First-principles data

r2SCAN run on CuAl3N2S2 (P-4m2) finished: calculated density = 3.529 g cm⁻³, avg. NN distance rNN = 2.053 Å, unit cell dimension a = 3.374 Å, c = 9.780 Å, mean bond length between the Al site and its 4 nearest neighbours = 2.038 Å
HSE06 run on Ga₃InP₂Sb₂ (C2) finished: calculated density = 5.107 g cm⁻³, avg. NN distance rNN = 2.473 Å, unit cell dimension a = 13.07 Å, b = 5.908 Å, c = 5.917 Å, β (conventional cell) = 116.4 degrees
r2SCAN run on BaIrSiO6 (P312) finished: calculated density = 6.047 g cm⁻³, avg. NN distance rNN = 1.906 Å
r2SCAN run on Fe₄RuV (F4̄3m) (remark: doubtful) finished: calculated density = 8.171 g cm⁻³, avg. NN distance rNN = 2.516 Å, unit cell dimension a = 6.732 Å, mean bond length between the V site and its 16 nearest neighbours = 2.822 Å